alpha-Al2O3 (R-3c), P on O's site, charge +5, P relaxed off the site, like an interstitial beside a vacancy | HSE06 | phosphorus–oxygen separation (2 closest O atoms neighbouring P or its initial position) 1.53 Å | spring constant for stretching between phosphorus and each of the 2 closest oxygen atoms adjacent to it or to its initial position 37.5 eV/Å² | phosphorus–aluminum separation (2 closest Al atoms neighbouring P or its initial position) 2.90 Å | spring constant for stretching between phosphorus and each of the 2 closest aluminum atoms adjacent to it or to its initial position 2.4 eV/Å² | P···Al contact distance for the 3rd to 4th closest of the Al atoms adjacent to P or to its site before relaxation 2.94 Å | radial force constant for the 3rd to 4th shortest P–Al contacts (counting Al atoms neighbouring P or its unrelaxed site) 3.5 eV/Å²
Cd1 Se1 (P63mc, #186), Mn substituting for Cd at the I2 intrinsic stacking fault on (0001), q = 0 | r2SCAN | μ(Mn) at the nearest site to the fault plane 4.53 μ_B | m_Mn away from the fault (bulk-like site) 4.54 μ_B
clean Rh(111), reaction NMe2* → MeN=CH2* + H* (ligand's decomposition on a metal; following HNMe2 → NMe2* + H), A = 0.99 nm² per surface cell | RPBE//r2SCAN+rVV10 (remark: not checked against measurements; its electronic state is in doubt; r2SCAN+rVV10's magnetism here may be an artefact) | energy of reaction -0.15 eV
Al3Ti (I4/mmm), free-standing 0.44 nm thick (101) film, D022 structure, 5 atomic layers, both faces Al-terminated and cut 0.87 Å above the next Al layer | PBEsol on rescaled r2SCAN geometries (remark: functionals differ widely on its moments) | DOS at E_F 0.659 states/(eV atom)
low-density non-crystalline InGaZnO4 (mass density 5.24 g/cm³), Ga atom (bonded to 4 O at 1.82 to 1.93 Å), defect-free quenched configuration #3 | r2SCAN (remark: such values missed their lab check; a learned potential made the glass) | quadrupole interaction constant C_Q of the ⁷¹Ga nucleus 24.5 MHz | quadrupole asymmetry parameter η 0.47
reaction cymene* → cyclo[C(CH(CH2)(CH3))CHCHC(CH3)CHCH]* + H* on Ru(10-15), cymene: p-cymene | optB88-vdW//rev-vdW-DF2 (remark: not checked against measurements) | energy of reaction with all species adsorbed separately -0.37 eV
bcc Fe, substitutional Co (CoFe) | RPBE | on-site magnetic moment of the solute 1.7 μ_B | change in total magnetic moment due to the defect 0.9 μ_B
Ni2 Si1 (1 0 1) surface (Pnma, #62), outer planes as cut: Ni/Si/Ni/Ni at depths of 0.0/0.3/0.5/0.6 Å, axes: 5.0 × 3.7 × 7.0 Å | RPBE//rev-vdW-DF2 (remark: not checked against measurements) | work function φ 4.71 eV [experiment: Ni2 Si1 (Pnma): work function 4.79 eV (polycrystal)]
B6 Rh8 Sr3 (Fmmm, #69), relaxed using the r2SCAN functional, a the shortest axis and c the longest | r2SCAN with spin–orbit coupling + Boltzmann transport with a constant mean free path (remark: the same calculation in r2SCAN missed its lab check) | low-field ordinary Hall constant at 295 K for a field applied along the a direction (positive if hole-like) 6.36 ×10⁻¹⁰ m³/C | normal Hall coefficient at 295 K (low field along b, negative for n-type conduction) 2.29 ×10⁻¹⁰ m³/C | low-field ordinary Hall coeff. (295 K, B ∥ c, n-type negative) 4.18 ×10⁻¹⁰ m³/C | orientation-averaged normal Hall coefficient at 295 K (low field, negative for n-type conduction) 4.28 ×10⁻¹⁰ m³/C
extra H atom at an interstitial site in a stack of amorphous HfO2 between TaN(001) electrodes, in the electrode, 3.2 Å from interface 1, 8.0×10¹³ cm⁻² | PBEsol (remark: one site in one model; includes a wider rearrangement of the stack; not checked against measurements) | E_form (E_F = electrode Fermi level, μ referenced to molecular H2) 1.35 eV
wurtzite AlN with Lu on 16.7% of the cation sites, (0001) film at +2% biaxial strain, one quasi-random Al40Lu8N48 cell | r2SCAN+rVV10 (remark: not checked against measurements) | cell length a 3.271 Å | lattice parameter c 4.959 Å
the gas-phase ion-pair formation e⁻ + Si(SiCl3)Cl → Si(SiCl3)⁺ (rearranged) + Cl⁻ + e⁻ | CCSD(T)//ωB97X-D3(BJ) (remark: not checked against measurements) | thermodynamic threshold (T = 0 K) 8.09 eV